{"compound": "chalcopyrite GaAgS2", "system": "(110)-oriented surface, 8.0 Å thick", "method": "rev-vdW-DF2", "electron affinity χ [eV]": 4.46}